Within GGA-PBEsol, GaCuAu2Sc4 (R-3m, rhombohedral) is found to have an energy of formation of -0.6 eV/atom.
Within Stillinger-Weber (force field), Hg3CdSe3S (R3m, rhombohedral) is found to have a shear modulus (Hill average) of 23.00 GPa, a Young's modulus (Hill average) of 60.60 GPa, a highest zone-centre vibration of the computed cell of 335.0 cm⁻¹, an energy of mixing from CdHg3Se4 and CdHg3S4 in the P-43m structure of 2.783 meV/atom, a Poisson's ratio (Hill average) of 0.317 and a longitudinal speed of sound in a polycrystal of 3.388 km/s.
Within PET-OMat-S+D3(BJ) (machine-learned potential), Sn4TiS9Se (Cm, monoclinic) is found to have an energy of formation of -0.7 eV/atom.
A sheet of SnAsSe3 (P63mc) (1 layer) was studied in r2SCAN+D3(BJ), where its energy of formation equals -0.2 eV/atom.
Within PET-MAD-S 1.6+D3(BJ) (machine-learned potential), the (100) face of Ba2CdAsBi (Cmc21, orthorhombic) (4.7 Å film) is found to have a surface energy of 0.7 J/m2.
Ga4InAs4Sb (Cm, monoclinic) was studied in DFT-LDA (remark: doubtful: it includes the strain energy of another functional's geometry), where its energy of formation equals -0.3 eV/atom.
In3P2As (C2, monoclinic) was studied in r²SCAN, where its energy of formation equals -0.4 eV/atom.
Pd2PtLi (Cmmm, orthorhombic) was studied in HSE, where its density of states within about 0.4 eV of the Fermi level equals 0.555 states/eV per atom.
W3NbSe6Te2 (P3m1, trigonal) was studied in r2SCAN+rVV10, where its density of states within about 0.4 eV of the Fermi level equals 0.241 states/eV per atom.
A neutral Hg-on-Cd antisite (next to 1 Se and 3 Te) in Cd2Hg2Se3Te (P3m1) (32-atom cell, from the pure elements) was studied in GGA-PBEsol, where its defect formation energy equals 0.6 eV.
Tl substituting for Pb in cotunnite (PbCl2) (Pnma) (1 in 8) was studied in TASK, where its net spin moment of the cell equals 1 μB and its largest spin moment on one atom equals 0.274 μB.
Within OFR2, AuCu2Zn (I-4m2) is found to have a calculated band gap of 0.0 eV.
The (100) face of ZnHg3CdSe5 (Imm2, orthorhombic) (8.5 Å film) was studied in r²SCAN, where its calculated band gap equals 1.1 eV.
Within r²SCAN, the point defect V_In[0] (site 3 of 3) in In8RhCa2 (P4/mmm, tetragonal) (33-atom cell) is found to have a density of states within about 0.4 eV of the Fermi level of 0.398 states/eV per atom.
The point defect V_Au[0] in Au2PdHf (Pmmn, orthorhombic) (32-atom cell, from the pure elements) was studied in MACE-MPA-0 (machine-learned potential), where its defect formation energy equals 1.5 eV.
Within r²SCAN, a (010) film of Ce2Ru2Al (about 10 Å thick, with La for the outermost Ce) is found to have a work function of 2.4 eV.